- amorphous In-Zn mixed oxide with a molar In-to-Zn ratio of 1:2, O atom (bonded to 3 In and 1 Zn; to 2 In and 1 Zn without the defect; 2.90 Å from the defect) at an O vacancy (charge 0; the missing O was bonded to 2 In and 2 Zn; nearest metals In at 2.0 Å, Zn at 2.0 Å, Zn at 2.1 Å, In at 2.4 Å and Zn at 3.4 Å): HSE06 on r2SCAN geometries (remark: such values missed their lab check; a learned potential made the glass; it may ionize in a larger cell) quadrupole coupling C_Q of ¹⁷O 3.79 MHz
- Li-Ag-Sn compound Li2AgSn (space group F-43m, No. 216): LAK (remark: not checked against measurements) product ρλ of resistivity and mean free path (constant mean free path) 12.2 ×10⁻¹⁶ Ω m²
- gas-phase reaction Al(N(CH3)2)2Br → Al(N(CH3)2)Br + N(CH3)2: CCSD(T)//PBE0-D3(BJ) (remark: not checked against measurements) reaction enthalpy at 298 K 382.3 kJ/mol
- amorphous phase of In-Ga-Zn-O with 5:1:6 cation stoichiometry, O atom (neighbours In at 2.09 Å (which has 4 O), In at 2.15 Å (5 O), In at 2.21 Å (5 O), In at 2.44 Å (6 O); 1.77 Å from the defect) at an O vacancy (charge +2; the missing O was bonded to 4 In; nearest metals In at 1.7 Å, In at 2.1 Å, In at 2.3 Å, In at 2.5 Å and Zn at 3.2 Å), broadened by 1 eV, energy scale aligned to the experimental peak of ZnO: r2SCAN with half a core hole (remark: such values missed their lab check; a learned potential made the glass; includes a lasting rearrangement of the glass) onset of the O K-edge absorption (where the cross-section reaches 0.25 Mb) 530.98 eV, centroid of the O K-edge absorption (over 528 to 548 eV) 538.22 eV, peak energy of the O K-edge absorption (1st of 4 peaks) 532.8 eV, peak energy of the O K-edge absorption (2nd of 4 peaks) 537.3 eV, peak energy of the O K-edge absorption (3rd of 4 peaks) 539.0 eV, peak energy of the O K-edge absorption (4th of 4 peaks) 544.2 eV
- amorphous phase of In-Ga-Zn-O with 3:1:1 cation stoichiometry, O atom (neighbours In at 2.03 Å (which has 6 O), In at 2.06 Å (6 O), In at 2.09 Å (6 O)), defect-free, melt-quenched sample 2, broadened by 1 eV, energy scale aligned to the experimental peak of ZnO: LAK with a full core hole on r2SCAN geometries (remark: not checked against measurements; a learned potential made the glass) peak cross-section of the O K-edge absorption (1st of 2 peaks) 0.70 Mb, peak cross-section of the O K-edge absorption (2nd of 2 peaks) 1.06 Mb
- gas-phase dissociative ionization e⁻ + GeMe3Br → GeMe2Br⁺ + CH3 + 2 e⁻: PBE0-D3(BJ)//ωB97X-D3(BJ) (remark: not checked against measurements) thermochemical threshold energy at 0 K 10.14 eV
- HfO2 in non-crystalline form, reaction Hf-O + HF → Hf-F + H-O of one molecule with one Hf-O bond, averaged over 3 representative bonds: r2SCAN+rVV10 (remark: this method missed its lab check on reaction energies; a learned potential made the glass; the search is unsure in glasses with a metal; many such bonds gave no path; at some sites the attacked bond doesn't fully break) reaction energy (from the free gas and the empty glass, negative if favourable) -0.24 eV
- amorphous Al2O3 with 7.2 OH per nm², 3-hexyne adsorbed, 1.11 nm² cell, gas at 10 Pa: transition-state theory on ωB97M-V//r2SCAN+rVV10 (remark: not checked against measurements; includes a surface proton's move; one patch of a glass that a learned potential made; the slab has a lower form) log10 of the equilibrium fractional coverage by the intact molecule, ignoring reactions (250 °C) -5.5
- otherwise clean silicon (001)-(2×1) surface whose top atomic layer is germanium, reaction SiH2Cl* → SiHCl* + H* (decomposition of an adsorbed fragment; the group's H moves to a surface Ge atom that is three or more bonds from its site, and its Si atom bonds to a surface Ge atom that is three or more bonds from its site) at the two atoms of one dimer (Ge-SiH2Cl and Ge-Cl), cell cross-section 2.36 nm² parallel to the surface: rev-vdW-DF2//r2SCAN+rVV10 (remark: r2SCAN+rVV10 missed its lab check on barriers; a lower path may exist; a state with two lone dangling bonds may have a lower, spin-polarized form; other bonds change too) reverse barrier 0.55 eV
- 4H-AgTaO3, under stress-free conditions: LDA (remark: not checked against measurements; the 4H hexagonal cell's phonons weren't tested) energy relative to the perovskite phase 425.8 meV per formula unit
- diffusion of subsurface N toward the Si-terminated TaSi2(10-12) surface, 1.0 × 10¹⁴ N atoms/cm², migration from the most favorable site 2.15–4.3 Å deep to the most favorable one no deeper than 2.15 Å: rev-vdW-DF2 + harmonic transition-state theory (remark: not checked against measurements; rough, as the saddle is mainly a motion of other atoms; the saddle leads to a state with a displaced host atom) log10 of the rate constant in s⁻¹ (200 °C) 8.9, log10 of the rate constant in s⁻¹ (300 °C) 9.7, log10 of the rate constant in s⁻¹ (400 °C) 10.2
- [CuF4(H2O)]²⁻ anion in water, square pyramidal, doublet: B3LYP-D4/C-PCM with 12 explicit outer waters mean bond length from Cu to F 1.946 Å, mean bond length from Cu to water 2.344 Å, number of hydrogen bonds donated to the outer waters 2, number of hydrogen bonds accepted from the outer waters 10
- isolated neutral Fe–As diatomic system, energy: CM frame, scattering: classical, potential: repulsive part, state: lowest found: scalar-relativistic PBE0 (remark: not checked against measurements) momentum-transfer cross section (at 100 eV) 3.65 Å², momentum-transfer cross section (at 300 eV) 2.29 Å², momentum-transfer cross section (at 1000 eV) 1.21 Å², momentum-transfer cross section (at 3000 eV) 0.606 Å²
- the reaction RuCp(CO)* → Ru(CO)* + (Cp)* on Ru(10-11): optB88-vdW//rev-vdW-DF2 (remark: this method puts whole depositions too far uphill) reaction energy (each species adsorbed separately) 0.01 eV
- SiMe3Cl adsorbed on bare Ge(100), with buckled dimers (p(2×2)), adsorbed as the whole molecule, 0.78 per square nanometre: rev-vdW-DF2//r2SCAN+rVV10 (remark: the same calculation in r2SCAN+rVV10 missed its lab check) adsorption energy (negative if bound) -0.51 eV
- Li-Pt-In compound LiPtIn2 (space group Fm-3m, No. 225), r²SCAN geometry: r2SCAN + Boltzmann transport with a constant mean free path (remark: this method missed its lab check) apparent carrier density from the size of the mean Hall coefficient at 295 K 2.58 ×10²² cm⁻³, Hall mobility at 295 K per nm of mean free path 2.04 cm²/(V s)